First-principles data

| Formula | Symmetry | Case | Theory | Remark | Result |
|---|---|---|---|---|---|
| H6VO3F3 | R3m, rhombohedral | - | GGA-PBEsol | - | largest spin moment on one atom 1.843 μB |
| BiNi2GaO6 | R3, rhombohedral | - | GGA-PBEsol | - | density of states within about 0.2 eV of the Fermi level 0.322 states/eV per atom; spin polarisation near the Fermi level -35.99 %; largest spin moment on one atom 1.203 μB |
| Ta3NbSn2Se12 | P1, triclinic | - | MACE-MPA-0 (machine-learned potential) | doubtful: it relaxed to a cell whose proportions differ from the given one's by over 8% | volume 27.6 Å³ per atom |
| Co4SiGe | Pmc2_1, orthorhombic | - | r²SCAN | doubtful: it includes the strain energy of another functional's geometry | energy of formation -0.18 eV per atom |
| Sc2Cu2Ga | P4/mbm, tetragonal | +2.4% uniaxial strain along [110] | GGA-PBEsol | - | uniaxial stress, positive in tension 2.072 GPa |
| Mn3PtPdNi7 | Pmmm | at 3 GPa | GGA-PBEsol | - | volume 11.5 Å³ per atom |
| C10H8As3O6Ta | C2, monoclinic | - | r2SCAN+D3(BJ) | - | volume 13.4 Å³ per atom |
| Al3MoRu2 | P4/mmm, tetragonal | - | LDA | - | theoretical band gap 0.00 eV |